First-principles data

clean (110) surface of molybdenum, S atom (bonded to H and C, and to 2 Mo of the surface) of intact adsorbed EtSH, surface concentration Γ = 0.89 nm⁻² by r²SCAN+rVV10 (remark: at best metastable, as a reacted form is lower) => d_S-H 1.36 Å, d_S-C 1.84 Å, length of the S-Mo bond to the substrate 2.43 Å, vertical offset Δz from the highest non-H atom of the pre-adsorption surface 2.0 Å